* Cu2BeGeSe4 (#121), (110) surface, terminated by BeGeSe2 over Se: r2SCAN meta-GGA E_vac − E_F 5.59 eV
* YNi6Si6 (P-4b2), (101) surface, ending in half a plane of Y over NiSi2: r2SCAN meta-GGA E_vac − E_F 4.34 eV
* ZrBe5 (P6/mmm), (10-11) surface, ending in ZrBe2 over Be: r2SCAN meta-GGA E_vac − E_F 3.90 eV
* CaPtSi (Pnma), (001) surface, ending in Ca over Pt: r2SCAN meta-GGA E_vac − E_F 2.61 eV
* SrIrPdGaSn (P4/nmm), (001) surface, ending in Sn over 2 Pd: r2SCAN meta-GGA E_vac − E_F 4.33 eV
* A15 vanadium-gallium, (100) surface, terminated by V over V2Ga: r2SCAN meta-GGA E_vac − E_F 3.67 eV
* Ca5Pt3 (#140), (110) surface, terminated by half a plane of Ca over Pt: r2SCAN meta-GGA E_vac − E_F 2.73 eV
* NbRhP (#62), (210) surface, terminated by P over Nb: r2SCAN meta-GGA E_vac − E_F 4.45 eV
* TaNb5 (#65), (110) surface, terminated by Nb over Nb and Ta: r2SCAN meta-GGA E_vac − E_F 3.85 eV
* SrCaPd2Zn (Imm2), (101) surface, ending in Zn over Ca: r2SCAN meta-GGA E_vac − E_F 3.17 eV
* HoCuIn (#189), (10-10) surface, terminated by HoCuIn over In: r2SCAN meta-GGA E_vac − E_F 4.03 eV
* TaMnGe (#189), (0001) surface, terminated by Ta3Ge over Mn3Ge2: r2SCAN meta-GGA E_vac − E_F 4.35 eV
* Sc4Mg3Ni (#123), (101) surface, terminated by Mg over Ni: r2SCAN meta-GGA E_vac − E_F 3.72 eV
* Mn3Co (I4/mmm), (001) surface, ending in 2 Mn over Mn: r2SCAN meta-GGA E_vac − E_F 3.81 eV
* Y2MoCrSi2C (Cm), (20-1) surface, ending in half a plane of Y over Cr: r2SCAN meta-GGA E_vac − E_F 3.51 eV
* Ni2Pd5 (#139), (001) surface, terminated by Pd over Pd and Ni: r2SCAN meta-GGA E_vac − E_F 5.11 eV
* Sc2IrPt (#123), (100) surface, terminated by half a plane of Sc over IrPt: r2SCAN meta-GGA E_vac − E_F 2.53 eV
* CaRh2B2 (#70), (010) surface, terminated by B over CaRh2: r2SCAN meta-GGA E_vac − E_F 4.25 eV
* Sr3Au4Sn4 (#71), (100) surface, terminated by Sr3Au4Sn4 over Sr3Au4Sn4: r2SCAN meta-GGA E_vac − E_F 3.41 eV
* NiPt (#166), (10-11) surface, terminated by half a plane of Ni over Pt: r2SCAN meta-GGA E_vac − E_F 5.02 eV
* Eu2BiS4 (Pnma), (100) surface, ending in S over Eu: r2SCAN meta-GGA E_vac − E_F 4.49 eV
* ZrTi2Ga4 (#139), (101) surface, terminated by 2 Ga over Ti: r2SCAN meta-GGA E_vac − E_F 4.51 eV
* CuHg2InSe4 (#8), (001) surface, terminated by half a plane of Cu over Hg: r2SCAN+rVV10 E_vac − E_F 3.78 eV
* ErFe2Ge2 (#139), (101) surface, terminated by half a plane of Er over Fe: r2SCAN meta-GGA E_vac − E_F 3.49 eV